Simulation summary

formula & symmetry & system & functional & result \\
\hline
Zr5Co4Ni & P4/mmm & (203) surface & r²SCAN & surface energy 2.31 J/m2 \\
InAl(BO3)2 & R-3 & (10-14) surface & r²SCAN & ionization energy 7.54 eV \\